DFT results

MS-PBEl run on Hf2TiZr6Ag3 [Cmmm] finished: electronic DOS in a window of about ±0.4 eV centered on the Fermi energy = 0.853 states/eV per atom
BEEF-vdW run on W5MoN6 [P-6m2] finished: electronic DOS in a window of about ±0.4 eV centered on the Fermi energy = 0.557 states/eV per atom
mBEEF run on ZrRh3 [R-3m] finished: electronic DOS in a window of about ±0.4 eV centered on the Fermi energy = 0.768 states/eV per atom
DFT (LDA) run on HfZr5Rh4Cu2 [I4mm], +1.5% biaxial strain in the (110) plane finished: electronic DOS in a window of about ±0.4 eV centered on the Fermi energy = 0.891 states/eV per atom